Within DFT (PBEsol), wurtzite-structure AlN containing 16.7 at.% lithium and 16.7 at.% vanadium relative to total cations (zero pressure, one Al32Li8V8N48 SQS) (remark: the same calculation in HSE06 missed its lab check; a structure wasn't relaxed in its final electronic state; a structure has almost no gap, so the k-mesh may be too coarse) is found to have a theoretical VBM–CBM gap (counting any defect levels) of 0.04 eV.
Within PBE0-D3(BJ)//ωB97X-D3(BJ), the gas-phase dissociative ionization e⁻ + Ta(NMe2)3 → Ta(NMe2)2⁺ + NMe2 + 2 e⁻ (remark: not checked against measurements; a ground state's spin is unsure) is found to have a thermochemical threshold Eth(0 K) of 9.24 eV.
a substrate-free ZrO2 film with a thickness of 8 cation layers, cut parallel to the (101) plane of the polar Pca21 crystal (c-axis polarization, 4 H2O added to each side of the slab, in-plane cell area 37 Å²) was studied in r²SCAN+rVV10 (remark: not checked against measurements; it may have no barrier to the lower form; only metastable), where its average net cation charge from Bader analysis in cation layer 7, counted from the face with positive bound charge equals 2.69 e and its average net cation charge from Bader analysis in cation layer 8, counted from the face with positive bound charge equals 2.71 e.
Within r²SCAN-D4//ωB97X-D3(BJ), the gas-phase dissociative electron attachment e⁻ + TeS → Te⁻ + S (remark: not checked against measurements) is found to have a thermochemical threshold Eth(0 K) of 1.59 eV.
GaMe3 adsorbed on bare Si(100), with buckled dimers (p(2×2)) (coverage 0.85 × 10¹⁴ cm⁻², molecular state) was studied in r²SCAN+rVV10 (remark: at best metastable, as a reacted form is lower in r2SCAN+rVV10), where its shortest interfacial Ga-Si bond, adsorbate Ga to substrate Si equals 2.65 Å and its largest change in Ga-C bond length on adsorption equals 0.038 Å.
m-phase HfO2 (P21/c) containing gallium at 9.38% and phosphorus at 9.38% of all cations (zero pressure, one Hf26Ga3P3O64 SQS) was studied in r²SCAN+rVV10 (remark: not checked against measurements), where its short lattice constant of the pseudocubic cell equals 5.063 Å, its length of the middle pseudocubic axis equals 5.167 Å and its maximum pseudocubic lattice parameter equals 5.333 Å.
Within RPBE ΔSCF on r²SCAN+rVV10 geometries, a surface Si atom (bonded to Si and 3 Ti, and to C of the adsorbate; 0.1 Å above the adsorbate-free surface's top heavy atom) beside intact adsorbed CO on clean (001) face of TiSi2 in the C54 structure (0.64 nm⁻² coverage) (remark: its lab check passed, but had no case like this; the thin slab distorts; the surface is metastable, as it has a lower form) is found to have a Si 2p3/2 core-level binding energy relative to EF (calibrated against one experimental peak) of 99.32 eV and a XPS chemical shift of Si 2p3/2 from the substrate component of 0.25 eV.
A Ga atom (bonded to 4 O; 2.57 Å from the defect) at an O vacancy (charge +2; the missing O was bonded to 2 In and 1 Ga; nearest metals Ga at 2.1 Å, In at 2.5 Å, In at 2.5 Å, Ga at 2.6 Å and Ga at 3.3 Å) in a-InGaZnO4 was studied in HSE06 on r²SCAN geometries (remark: such values missed their lab check; a learned potential made the glass), where its ⁷¹Ga quadrupolar coupling constant C_Q equals 13.4 MHz.
fluorine at the coincidence-lattice interface of molybdenum (110) with the nitrogen-terminated (111) face of TiN (interfacial solute density of one atom per 0.98 nm², 14:13 surface cells in coincidence at 0.8°, TiN side strained by 0.2% and -2.7%) was studied in DFT (PBEsol) (remark: the same calculation in r2SCAN missed its lab check; an idealized interface, with no sites tried inside the TiN; the fracture surfaces are metastable), where its Δ(2γ_int) per solute atom in the Rice-Wang model, solute on the TiN fracture surface (negative = embrittling) equals -2.70 eV.
the loss of one H atom from adsorbed CH3OH to the Rh(111) surface, leaving CH2OH* and H*, at a CH2CHCH2 precoverage of 3.0 per nm² (simulation cell of 1.01 nm² in the surface plane) was studied in harmonic transition-state theory on rev-vdW-DF2 (remark: this method missed its lab check on clean surfaces' barriers; any barrier to entering the layer is left out), where its log10 of the reactive sticking coefficient at 300 °C, neglecting site blocking by the layer equals -4.6.
Within r²SCAN+rVV10, (tert-butylimido)tris(dimethylamido)tantalum adsorbed on amorphous Si3N4 with 4.3 NH2 and 4.3 NH per nm² (1.16 nm² cell) (remark: not checked against measurements; crowded by its periodic images; one patch of a glass that a learned potential made; the slab has a lower form) is found to have an energy of molecular adsorption, with negative values meaning bound of -1.15 eV.
A Si atom (bonded to 1 H at 1.49 Å and 3 Si at 2.33 to 2.36 Å; 0.6 Å into the Si from the interface) in a stack of model of the nitrided Si(001)–SiO2 interface was studied in r²SCAN ΔSCF on HSE06 geometries (remark: atoms' shifts narrowly missed their lab check; one small model of the interface; the frozen core made Si's shifts 12% too large in test molecules), where its Si 2p core-level shift with respect to the mean binding energy in the silicon interior equals 0.18 eV.
Within DFT (PBEsol), wurtzite GaN with Lu on 33.3% of the cation sites ((0001) film at -3% biaxial strain, one quasi-random Ga32Lu16N48 cell) (remark: not checked against measurements) is found to have a thickness-extensional coupling factor squared, k_t² of 2.3 %.
wurtzite-structure Al0.67Sc0.33N containing 2.08 at.% calcium and 2.08 at.% silicon relative to total cations (zero pressure, one Al30Sc16SiCaN48 SQS) was studied in hybrid DFT (HSE06) (remark: this method missed its lab check), where its theoretical VBM–CBM gap (counting any defect levels) equals 4.72 eV.
TiI4 adsorbed on the α-cristobalite SiO2 (101) surface (4.9 single silanols nm⁻²) (coverage 0.61 × 10¹⁴ cm⁻², molecular state) was studied in r²SCAN+rVV10, where its shortest interfacial Ti-O bond, adsorbate Ti to substrate O equals 2.26 Å, its shortest hydrogen bond donated by surface O-H groups, H···I distance equals 2.77 Å and its largest change in I-Ti bond length on adsorption equals 0.103 Å.
Within DFT (r2SCAN), an O atom (neighbours Zn at 1.89 Å (which has 4 O), Zn at 1.98 Å (4 O), Ga at 2.01 Å (4 O), Zn at 2.12 Å (4 O); 2.99 Å from the defect) at an O vacancy (charge +1; the missing O was bonded to 1 Ga and 3 Zn; nearest metals Ga at 2.0 Å, Zn at 2.1 Å, Zn at 2.3 Å, Zn at 2.4 Å and Zn at 3.5 Å) in amorphous Ga-Zn oxide (Ga:Zn = 1:2) (remark: not checked against measurements; a learned potential made the glass; this form is never the stable one in HSE06) is found to have an isotropic component of the ¹⁷O hyperfine tensor of -63.3 MHz, an oxygen-17 principal hyperfine parameter A of smallest magnitude of -56.1 MHz, a ¹⁷O hyperfine coupling Ayy (intermediate-magnitude principal value) of -56.2 MHz and a ¹⁷O hyperfine coupling Azz (largest-magnitude principal value) of -77.8 MHz.